Q: What does PBE0 give for LiBaB9O15 in R-3c?
A: The theoretical lowest direct bandgap is 8.17 eV.